Computed values

scalar-relativistic r2SCAN run on neutral Li atom interacting with a neutral Zn atom in vacuum, most stable electronic state found finished: energy difference ΔE between the second-lowest and lowest electronic configurations found at a separation of 2.2 Å = 0.44 eV, energy difference ΔE between the second-lowest and lowest electronic configurations found at a separation of 2.4 Å = 0.65 eV, energy difference ΔE between the second-lowest and lowest electronic configurations found at a separation of 2.6 Å = 0.84 eV
scalar-relativistic r2SCAN run on an isolated pair of neutral Nb and W atoms, lowest electronic state found finished: energy difference ΔE between the second-lowest and lowest electronic configurations found at a separation of 0.35 Å = 0.27 eV, energy difference ΔE between the second-lowest and lowest electronic configurations found at a separation of 0.4 Å = 0.96 eV, energy difference ΔE between the second-lowest and lowest electronic configurations found at a separation of 0.45 Å = 0.11 eV, energy difference ΔE between the second-lowest and lowest electronic configurations found at a separation of 0.5 Å = 0.07 eV, energy difference ΔE between the second-lowest and lowest electronic configurations found at a separation of 0.6 Å = 0.23 eV, energy difference ΔE between the second-lowest and lowest electronic configurations found at a separation of 0.7 Å = 0.45 eV
scalar-relativistic r2SCAN run on neutral Li atom interacting with a neutral Ar atom in vacuum, most stable electronic state found finished: energy difference ΔE between the second-lowest and lowest electronic configurations found at a separation of 0.05 Å = 0.04 eV, energy difference ΔE between the second-lowest and lowest electronic configurations found at a separation of 0.07 Å = 0.01 eV, energy difference ΔE between the second-lowest and lowest electronic configurations found at a separation of 0.1 Å = 0.29 eV, energy difference ΔE between the second-lowest and lowest electronic configurations found at a separation of 0.125 Å = 0.04 eV, energy difference ΔE between the second-lowest and lowest electronic configurations found at a separation of 0.3 Å = 0.96 eV, energy difference ΔE between the second-lowest and lowest electronic configurations found at a separation of 0.35 Å = 0.71 eV
scalar-relativistic r2SCAN run on neutral P atom interacting with a neutral Pt atom in vacuum, most stable electronic state found finished: energy difference ΔE between the second-lowest and lowest electronic configurations found at a separation of 0.25 Å = 0.72 eV, energy difference ΔE between the second-lowest and lowest electronic configurations found at a separation of 0.35 Å = 0.36 eV, energy difference ΔE between the second-lowest and lowest electronic configurations found at a separation of 0.6 Å = 0.41 eV, energy difference ΔE between the second-lowest and lowest electronic configurations found at a separation of 0.7 Å = 0.07 eV, energy difference ΔE between the second-lowest and lowest electronic configurations found at a separation of 0.9 Å = 0.91 eV, energy difference ΔE between the second-lowest and lowest electronic configurations found at a separation of 1.1 Å = 0.46 eV
scalar-relativistic r2SCAN run on neutral Ti atom interacting with a neutral Zn atom in vacuum, most stable electronic state found finished: energy difference ΔE between the second-lowest and lowest electronic configurations found at a separation of 0.2 Å = 0.31 eV, energy difference ΔE between the second-lowest and lowest electronic configurations found at a separation of 0.35 Å = 0.01 eV, energy difference ΔE between the second-lowest and lowest electronic configurations found at a separation of 0.4 Å = 0.91 eV, energy difference ΔE between the second-lowest and lowest electronic configurations found at a separation of 0.45 Å = 0.47 eV, energy difference ΔE between the second-lowest and lowest electronic configurations found at a separation of 0.5 Å = 0.01 eV, energy difference ΔE between the second-lowest and lowest electronic configurations found at a separation of 1.2 Å = 0.50 eV
scalar-relativistic r2SCAN run on an isolated pair of neutral N and Y atoms, lowest electronic state found finished: energy difference ΔE between the second-lowest and lowest electronic configurations found at a separation of 0.8 Å = 0.13 eV, energy difference ΔE between the second-lowest and lowest electronic configurations found at a separation of 0.9 Å = 0.54 eV, energy difference ΔE between the second-lowest and lowest electronic configurations found at a separation of 1 Å = 0.71 eV, energy difference ΔE between the second-lowest and lowest electronic configurations found at a separation of 1.1 Å = 0.97 eV, energy difference ΔE between the second-lowest and lowest electronic configurations found at a separation of 1.5 Å = 0.92 eV
scalar-relativistic r2SCAN run on neutral Si atom interacting with a neutral Pd atom in vacuum, most stable electronic state found finished: energy difference ΔE between the second-lowest and lowest electronic configurations found at a separation of 0.8 Å = 0.07 eV, energy difference ΔE between the second-lowest and lowest electronic configurations found at a separation of 0.9 Å = 0.66 eV, energy difference ΔE between the second-lowest and lowest electronic configurations found at a separation of 1 Å = 0.13 eV, energy difference ΔE between the second-lowest and lowest electronic configurations found at a separation of 1.1 Å = 0.25 eV, energy difference ΔE between the second-lowest and lowest electronic configurations found at a separation of 1.2 Å = 0.59 eV, energy difference ΔE between the second-lowest and lowest electronic configurations found at a separation of 1.3 Å = 0.20 eV
scalar-relativistic r2SCAN run on neutral Se atom interacting with a neutral Nb atom in vacuum, most stable electronic state found finished: energy difference ΔE between the second-lowest and lowest electronic configurations found at a separation of 0.3 Å = 0.72 eV, energy difference ΔE between the second-lowest and lowest electronic configurations found at a separation of 0.4 Å = 0.72 eV, energy difference ΔE between the second-lowest and lowest electronic configurations found at a separation of 0.45 Å = 0.59 eV, energy difference ΔE between the second-lowest and lowest electronic configurations found at a separation of 0.5 Å = 0.40 eV, energy difference ΔE between the second-lowest and lowest electronic configurations found at a separation of 1.1 Å = 0.62 eV, energy difference ΔE between the second-lowest and lowest electronic configurations found at a separation of 1.2 Å = 0.13 eV
scalar-relativistic r2SCAN run on neutral I atom interacting with a neutral Hf atom in vacuum, most stable electronic state found finished: energy difference ΔE between the second-lowest and lowest electronic configurations found at a separation of 0.4 Å = 0.83 eV, energy difference ΔE between the second-lowest and lowest electronic configurations found at a separation of 0.45 Å = 0.87 eV, energy difference ΔE between the second-lowest and lowest electronic configurations found at a separation of 0.5 Å = 0.38 eV, energy difference ΔE between the second-lowest and lowest electronic configurations found at a separation of 1.1 Å = 0.32 eV, energy difference ΔE between the second-lowest and lowest electronic configurations found at a separation of 1.2 Å = 0.93 eV, energy difference ΔE between the second-lowest and lowest electronic configurations found at a separation of 1.3 Å = 0.56 eV
scalar-relativistic r2SCAN run on an isolated pair of neutral F and Ir atoms, lowest electronic state found finished: energy difference ΔE between the second-lowest and lowest electronic configurations found at a separation of 0.3 Å = 0.52 eV, energy difference ΔE between the second-lowest and lowest electronic configurations found at a separation of 0.35 Å = 0.16 eV, energy difference ΔE between the second-lowest and lowest electronic configurations found at a separation of 0.4 Å = 0.17 eV, energy difference ΔE between the second-lowest and lowest electronic configurations found at a separation of 0.45 Å = 0.10 eV, energy difference ΔE between the second-lowest and lowest electronic configurations found at a separation of 0.5 Å = 0.24 eV, energy difference ΔE between the second-lowest and lowest electronic configurations found at a separation of 0.8 Å = 0.91 eV
scalar-relativistic r2SCAN run on neutral Nb atom interacting with a neutral Au atom in vacuum, most stable electronic state found finished: energy difference ΔE between the second-lowest and lowest electronic configurations found at a separation of 1.4 Å = 0.32 eV, energy difference ΔE between the second-lowest and lowest electronic configurations found at a separation of 1.5 Å = 0.57 eV, energy difference ΔE between the second-lowest and lowest electronic configurations found at a separation of 1.6 Å = 0.71 eV, energy difference ΔE between the second-lowest and lowest electronic configurations found at a separation of 1.8 Å = 0.55 eV, energy difference ΔE between the second-lowest and lowest electronic configurations found at a separation of 2 Å = 0.30 eV, energy difference ΔE between the second-lowest and lowest electronic configurations found at a separation of 2.2 Å = 0.17 eV
scalar-relativistic r2SCAN run on an isolated pair of neutral Ti and In atoms, lowest electronic state found finished: energy difference ΔE between the second-lowest and lowest electronic configurations found at a separation of 0.8 Å = 0.67 eV, energy difference ΔE between the second-lowest and lowest electronic configurations found at a separation of 0.9 Å = 0.27 eV, energy difference ΔE between the second-lowest and lowest electronic configurations found at a separation of 1 Å = 0.17 eV, energy difference ΔE between the second-lowest and lowest electronic configurations found at a separation of 1.1 Å = 0.19 eV, energy difference ΔE between the second-lowest and lowest electronic configurations found at a separation of 1.2 Å = 0.35 eV, energy difference ΔE between the second-lowest and lowest electronic configurations found at a separation of 1.3 Å = 0.40 eV
scalar-relativistic r2SCAN run on neutral Mn atom interacting with a neutral Pb atom in vacuum, most stable electronic state found finished: energy difference ΔE between the second-lowest and lowest electronic configurations found at a separation of 1.2 Å = 0.28 eV, energy difference ΔE between the second-lowest and lowest electronic configurations found at a separation of 1.3 Å = 0.02 eV, energy difference ΔE between the second-lowest and lowest electronic configurations found at a separation of 1.4 Å = 0.26 eV, energy difference ΔE between the second-lowest and lowest electronic configurations found at a separation of 1.5 Å = 0.01 eV, energy difference ΔE between the second-lowest and lowest electronic configurations found at a separation of 1.6 Å = 0.06 eV, energy difference ΔE between the second-lowest and lowest electronic configurations found at a separation of 1.8 Å = 0.36 eV
scalar-relativistic r2SCAN run on neutral Zn atom interacting with a neutral Mo atom in vacuum, most stable electronic state found finished: energy difference ΔE between the second-lowest and lowest electronic configurations found at a separation of 0.8 Å = 0.40 eV, energy difference ΔE between the second-lowest and lowest electronic configurations found at a separation of 0.9 Å = 0.32 eV, energy difference ΔE between the second-lowest and lowest electronic configurations found at a separation of 1 Å = 0.01 eV, energy difference ΔE between the second-lowest and lowest electronic configurations found at a separation of 1.1 Å = 0.24 eV, energy difference ΔE between the second-lowest and lowest electronic configurations found at a separation of 1.2 Å = 0.23 eV, energy difference ΔE between the second-lowest and lowest electronic configurations found at a separation of 1.3 Å = 0.56 eV
scalar-relativistic r2SCAN run on neutral Mn atom interacting with a neutral Y atom in vacuum, most stable electronic state found finished: energy difference ΔE between the second-lowest and lowest electronic configurations found at a separation of 0.7 Å = 0.30 eV, energy difference ΔE between the second-lowest and lowest electronic configurations found at a separation of 1.3 Å = 0.87 eV, energy difference ΔE between the second-lowest and lowest electronic configurations found at a separation of 1.4 Å = 0.19 eV, energy difference ΔE between the second-lowest and lowest electronic configurations found at a separation of 1.5 Å = 0.37 eV, energy difference ΔE between the second-lowest and lowest electronic configurations found at a separation of 1.6 Å = 0.87 eV, energy difference ΔE between the second-lowest and lowest electronic configurations found at a separation of 1.8 Å = 0.07 eV
scalar-relativistic r2SCAN run on neutral P atom interacting with a neutral Kr atom in vacuum, most stable electronic state found finished: energy difference ΔE between the second-lowest and lowest electronic configurations found at a separation of 0.25 Å = 0.78 eV, energy difference ΔE between the second-lowest and lowest electronic configurations found at a separation of 0.3 Å = 0.83 eV, energy difference ΔE between the second-lowest and lowest electronic configurations found at a separation of 0.35 Å = 0.03 eV, energy difference ΔE between the second-lowest and lowest electronic configurations found at a separation of 0.4 Å = 0.68 eV, energy difference ΔE between the second-lowest and lowest electronic configurations found at a separation of 0.5 Å = 0.66 eV, energy difference ΔE between the second-lowest and lowest electronic configurations found at a separation of 0.6 Å = 0.09 eV
scalar-relativistic r2SCAN run on an isolated pair of neutral Mo and In atoms, lowest electronic state found finished: energy difference ΔE between the second-lowest and lowest electronic configurations found at a separation of 1.4 Å = 0.03 eV, energy difference ΔE between the second-lowest and lowest electronic configurations found at a separation of 1.5 Å = 0.66 eV, energy difference ΔE between the second-lowest and lowest electronic configurations found at a separation of 1.8 Å = 0.41 eV, energy difference ΔE between the second-lowest and lowest electronic configurations found at a separation of 2 Å = 0.25 eV, energy difference ΔE between the second-lowest and lowest electronic configurations found at a separation of 2.2 Å = 0.68 eV, energy difference ΔE between the second-lowest and lowest electronic configurations found at a separation of 2.4 Å = 0.26 eV
scalar-relativistic r2SCAN run on neutral Ca atom interacting with a neutral Se atom in vacuum, most stable electronic state found finished: energy difference ΔE between the second-lowest and lowest electronic configurations found at a separation of 1 Å = 0.21 eV, energy difference ΔE between the second-lowest and lowest electronic configurations found at a separation of 1.1 Å = 0.84 eV, energy difference ΔE between the second-lowest and lowest electronic configurations found at a separation of 1.2 Å = 0.39 eV, energy difference ΔE between the second-lowest and lowest electronic configurations found at a separation of 1.3 Å = 0.14 eV, energy difference ΔE between the second-lowest and lowest electronic configurations found at a separation of 1.5 Å = 0.06 eV, energy difference ΔE between the second-lowest and lowest electronic configurations found at a separation of 1.6 Å = 0.41 eV
scalar-relativistic r2SCAN run on isolated neutral Rb–Rb diatomic system, most stable electronic state found finished: energy difference ΔE between the second-lowest and lowest electronic configurations found at a separation of 1.2 Å = 0.17 eV, energy difference ΔE between the second-lowest and lowest electronic configurations found at a separation of 1.3 Å = 0.08 eV, energy difference ΔE between the second-lowest and lowest electronic configurations found at a separation of 1.4 Å = 0.53 eV, energy difference ΔE between the second-lowest and lowest electronic configurations found at a separation of 1.5 Å = 0.86 eV, energy difference ΔE between the second-lowest and lowest electronic configurations found at a separation of 2.4 Å = 0.91 eV, energy difference ΔE between the second-lowest and lowest electronic configurations found at a separation of 2.6 Å = 0.79 eV
scalar-relativistic r2SCAN run on neutral Sn atom interacting with a neutral Ba atom in vacuum, most stable electronic state found finished: energy difference ΔE between the second-lowest and lowest electronic configurations found at a separation of 0.35 Å = 0.37 eV, energy difference ΔE between the second-lowest and lowest electronic configurations found at a separation of 0.6 Å = 0.22 eV, energy difference ΔE between the second-lowest and lowest electronic configurations found at a separation of 0.8 Å = 0.72 eV, energy difference ΔE between the second-lowest and lowest electronic configurations found at a separation of 0.9 Å = 0.08 eV, energy difference ΔE between the second-lowest and lowest electronic configurations found at a separation of 1 Å = 0.78 eV, energy difference ΔE between the second-lowest and lowest electronic configurations found at a separation of 2.2 Å = 0.75 eV
scalar-relativistic r2SCAN run on neutral La atom interacting with a neutral Tl atom in vacuum, most stable electronic state found finished: energy difference ΔE between the second-lowest and lowest electronic configurations found at a separation of 1.3 Å = 0.99 eV, energy difference ΔE between the second-lowest and lowest electronic configurations found at a separation of 1.4 Å = 0.77 eV, energy difference ΔE between the second-lowest and lowest electronic configurations found at a separation of 1.5 Å = 0.55 eV, energy difference ΔE between the second-lowest and lowest electronic configurations found at a separation of 1.6 Å = 0.41 eV, energy difference ΔE between the second-lowest and lowest electronic configurations found at a separation of 1.8 Å = 0.33 eV, energy difference ΔE between the second-lowest and lowest electronic configurations found at a separation of 2 Å = 0.19 eV
scalar-relativistic r2SCAN run on an isolated pair of neutral Co and Ge atoms, lowest electronic state found finished: energy difference ΔE between the second-lowest and lowest electronic configurations found at a separation of 1.2 Å = 0.63 eV, energy difference ΔE between the second-lowest and lowest electronic configurations found at a separation of 1.3 Å = 0.79 eV, energy difference ΔE between the second-lowest and lowest electronic configurations found at a separation of 1.4 Å = 0.41 eV, energy difference ΔE between the second-lowest and lowest electronic configurations found at a separation of 1.5 Å = 0.10 eV, energy difference ΔE between the second-lowest and lowest electronic configurations found at a separation of 1.6 Å = 0.46 eV, energy difference ΔE between the second-lowest and lowest electronic configurations found at a separation of 1.8 Å = 0.60 eV
scalar-relativistic r2SCAN run on neutral F atom interacting with a neutral Pt atom in vacuum, most stable electronic state found finished: energy difference ΔE between the second-lowest and lowest electronic configurations found at a separation of 0.3 Å = 0.65 eV, energy difference ΔE between the second-lowest and lowest electronic configurations found at a separation of 0.35 Å = 0.20 eV, energy difference ΔE between the second-lowest and lowest electronic configurations found at a separation of 0.4 Å = 0.19 eV, energy difference ΔE between the second-lowest and lowest electronic configurations found at a separation of 0.45 Å = 0.09 eV, energy difference ΔE between the second-lowest and lowest electronic configurations found at a separation of 1.5 Å = 0.71 eV, energy difference ΔE between the second-lowest and lowest electronic configurations found at a separation of 1.6 Å = 0.41 eV
scalar-relativistic r2SCAN run on an isolated pair of neutral Mn and Pt atoms, lowest electronic state found finished: energy difference ΔE between the second-lowest and lowest electronic configurations found at a separation of 0.7 Å = 0.24 eV, energy difference ΔE between the second-lowest and lowest electronic configurations found at a separation of 0.8 Å = 0.16 eV, energy difference ΔE between the second-lowest and lowest electronic configurations found at a separation of 0.9 Å = 0.89 eV, energy difference ΔE between the second-lowest and lowest electronic configurations found at a separation of 1 Å = 0.60 eV, energy difference ΔE between the second-lowest and lowest electronic configurations found at a separation of 1.1 Å = 0.20 eV, energy difference ΔE between the second-lowest and lowest electronic configurations found at a separation of 1.2 Å = 0.09 eV